First-principles data

BiCu2MgY4 (I4/mcm, tetragonal) by r2SCAN -> density 6.02 g/cm³, energy above competing phases -31 meV/atom, cohesive energy 4.00 eV/atom, states at Fermi level 0.74 per eV per atom